Simulation summary

r2SCAN, of the electrons alone predicts that Hg2SCN in No. 12 has a birefringence of 1.868 and a refractive index of 2.990. r2SCAN, of the electrons alone gives HgBa2O3 in No. 187 a birefringence of 0.209 and a refractive index of 1.958.